HSE06 run on orthorhombic Re₃Pt₅ (space group Cmmm, #65) finished: calculated band gap = 0.00 eV
HSE06 run on monoclinic NiPdPt₆Ge₄ (space group Pm, #6) finished: density of states within about 0.4 eV of the Fermi level = 0.204 states/eV per atom